First-principles data

When GdBiO4 [C2/c] is calculated with r²SCAN, the magnetization M is 0.00 Bohr magnetons per atom.